Simulation summary

formula	space group	system	method	remark	apparent carrier density from the size of the mean Hall coefficient at 295 K [×10²² cm⁻³]	Hall mobility at 295 K per nm of mean free path [cm²/(V s)]
Mg2Ga5	I4/mmm, no. 139	DFT-r2SCAN optimised crystal structure	r²SCAN + spin-orbit coupling + Boltzmann transport with a constant mean free path	the same calculation in r2SCAN missed its lab check	2.08	1.52
BaPdSi3	I4mm	r2SCAN structure	PBEsol + Boltzmann transport with a constant mean free path	the same calculation in r2SCAN missed its lab check	11.2	0.362
Cu9S5	R-3m	r2SCAN structure	LAK + Boltzmann transport with a constant mean free path	the same calculation in r2SCAN missed its lab check; so anisotropic that a polycrystal's value can lie far from the mean	0.497	4.10
CsRu2As2	I4/mmm, no. 139	DFT-r2SCAN optimised crystal structure	HSE06 + Boltzmann transport with a constant mean free path	the same calculation in r2SCAN missed its lab check; so anisotropic that a polycrystal's value can lie far from the mean	1.09	2.51